We ran DFT (r2SCAN) on BaSr4Ti8Sn3O24 (Pmm2) and found that its volume per atom is 13.2 Å^3/atom.